r²SCAN gives intermetallic MoRu2Al6 (#69) ((001) plane strained biaxially by -1%) a maximum distance from Mo to its first-shell neighbors of 3.191 angstrom and a strain perpendicular to the (001) plane of 0.788 %.
r2SCAN+rVV10 gives hafnium molybdenum tin selenide (HfMoSn2Se8) (#12) ((010) plane strained biaxially by -0.75%) a maximum distance from Mo to its first-shell neighbors of 2.605 angstrom and a strain perpendicular to the (010) plane of 0.379 %.
HSE06 gives magnesium molybdenum nitride (Mg3MoN4) (#31) ((010) plane strained biaxially by +1.5%) a maximum distance from Mo to its first-shell neighbors of 1.863 angstrom and a strain perpendicular to the (010) plane of -1.279 %.
r²SCAN predicts that tungsten molybdenum oxide (W3MoO12) (#25) ((010) plane strained biaxially by +1%) has a maximum distance from Mo to its first-shell neighbors of 1.898 angstrom and a strain perpendicular to the (010) plane of -0.783 %.
r²SCAN predicts that molybdenum chromium carbide (MoCr2C) (#63) (-0.75% uniaxial strain parallel to [100]) has a maximum distance from Mo to its first-shell neighbors of 2.908 angstrom and an average transverse strain of 0.258 %.
r²SCAN predicts that intermetallic V6Cr2Mo3In (#71) (at 3 GPa) has a maximum distance from Mo to its first-shell neighbors of 3.043 angstrom and a relative volume change of -1.370 %.
PBEsol gives intermetallic MoAu4 (#12) ((010) plane strained biaxially by +2%) a maximum distance from Mo to its first-shell neighbors of 2.892 angstrom and a strain perpendicular to the (010) plane of -3.074 %.
r²SCAN predicts that wolframite-type MnMoO4 ((001) plane strained biaxially by -0.75%) has a maximum distance from Mo to its first-shell neighbors of 2.166 angstrom and a strain perpendicular to the (001) plane of 0.571 %.
r²SCAN gives intermetallic TiMo4Al (#12) (+0.75% uniaxial strain parallel to [001]) a maximum distance from Mo to its first-shell neighbors of 3.261 angstrom and an average transverse strain of -0.216 %.
HSE06 predicts that beta-MgMoO4 (+4.5% uniaxial strain parallel to [100]) has a maximum distance from Mo to its first-shell neighbors of 1.847 angstrom and an average transverse strain of -1.298 %.
r2SCAN+rVV10 gives WTiMo2Te8 (Imm2) (+2.4% uniaxial strain along [010]) a maximum distance from Mo to its first-shell neighbors of 2.736 angstrom and an average transverse strain of -0.185 %.
r²SCAN gives Mo4Ir2PtAg (Pmm2) (+2.25% biaxial strain in the (001) plane) a maximum distance from Mo to its first-shell neighbors of 2.856 angstrom and a strain perpendicular to the (001) plane of -1.507 %.
PBEsol gives intermetallic MoAu5 (#10) ((001) plane strained biaxially by +1.6%) a maximum distance from Mo to its first-shell neighbors of 2.985 angstrom and a strain perpendicular to the (001) plane of -2.580 %.
r²SCAN gives intermetallic NbMoCo (#8) (at 7.5 GPa) a maximum distance from Mo to its first-shell neighbors of 3.038 angstrom and a relative volume change of -3.193 %.
r²SCAN gives tantalum molybdenum oxide (Ta2MoO8) (#35) (at 15 GPa) a maximum distance from Mo to its first-shell neighbors of 1.870 angstrom and a relative volume change of -6.034 %.
r²SCAN gives MnP-type MoAs (#62) ((001) plane strained biaxially by +1%) a maximum distance from Mo to its first-shell neighbors of 2.685 angstrom and a strain perpendicular to the (001) plane of -0.871 %.
r2SCAN+D3(BJ) predicts that TiMo3Se5Te3 (#8) ((100) plane strained biaxially by +1.5%) has a maximum distance from Mo to its first-shell neighbors of 2.787 angstrom and a strain perpendicular to the (100) plane of -0.894 %.
r2SCAN+rVV10 gives tungsten molybdenum telluride (WMo2Te6) (#12) ((001) plane strained biaxially by -1.2%) a maximum distance from Mo to its first-shell neighbors of 3.137 angstrom and a strain perpendicular to the (001) plane of 0.679 %.